When silicon monotelluride [C2/m] is calculated with r²SCAN+rVV10, the crystal density is 4.15 g/cm3, the energy above the lowest-energy combination of other phases is 118 meV atom⁻¹, the E_coh is 3.61 eV/atom and the DOS(EF) is 0.11 per eV per atom.

We ran r2SCAN meta-GGA on NaTaN2 [P2/c] (no spin) and found that its crystal density is 8.06 g/cm3 and its E_coh is 5.77 eV/atom.

When AlGa2N3 [Imm2] is calculated with r²SCAN+rVV10, the crystal density is 5.25 g/cm3, the energy above the lowest-energy combination of other phases is 12 meV atom⁻¹ and the E_coh is 5.05 eV/atom.

We ran r2SCAN meta-GGA on Hg2Pd5Mg [I4/mmm] and found that its crystal density is 12.19 g/cm3, its energy above the lowest-energy combination of other phases is 10 meV atom⁻¹, its E_coh is 3.24 eV/atom and its DOS(EF) is 0.32 per eV per atom.

When MnP-type chromium phosphide [Pnma] is calculated with DFT (PBEsol), the crystal density is 5.87 g/cm3 and the DOS(EF) is 0.72 per eV per atom. In experiments on CrP (Pnma), the density is 5.49 g/cm³ (theoretical density).

We ran r2SCAN meta-GGA on cubic indium arsenide [F-43m] and found that its crystal density is 5.53 g/cm3 and its E_coh is 3.02 eV/atom. In experiments on it, the density is 5.672 g/cm³ (single crystal, 293 K) and the cohesive energy is 2.82 eV per atom (enthalpy of atomisation).

When Nb2NdO6F [Imma] is calculated with r²SCAN+rVV10, the crystal density is 5.20 g/cm3 and the energy above the lowest-energy combination of other phases is 91 meV atom⁻¹.

When monoclinic gallium(III) sulfide [Cc] is calculated with r2SCAN meta-GGA, the crystal density is 3.56 g/cm3, the energy above the lowest-energy combination of other phases is -32 meV atom⁻¹ and the E_coh is 3.70 eV/atom. Experiment gives Ga2S3 (Cc) a density of 3.7 g/cm³ (monoclinic, 298 K) and a cohesive energy of 3.92 eV per atom (heats of formation).

We ran r²SCAN-L on Al2Os [I4/mmm] and found that its crystal density is 9.77 g/cm3.

We ran r2SCAN meta-GGA on MoY2O6 [C2/c] and found that its crystal density is 5.35 g/cm3, its energy above the lowest-energy combination of other phases is -42 meV atom⁻¹ and its E_coh is 6.64 eV/atom.

When RuSn7Cd8Cu16Te16S16 [Fmm2] is calculated with r²SCAN+rVV10, the crystal density is 5.67 g/cm3, the energy above the lowest-energy combination of other phases is 83 meV atom⁻¹ and the E_coh is 3.40 eV/atom.

When Zn17W18TcN36 [Cm] is calculated with r2SCAN meta-GGA, the crystal density is 11.73 g/cm3, the energy above the lowest-energy combination of other phases is 87 meV atom⁻¹ and the E_coh is 5.20 eV/atom.